Calculated properties

## Ni2RuAl3 (P-3m1, No. 164)
PET-OMAD-S (machine-learned potential) results
V/N: 12.2 A^3/atom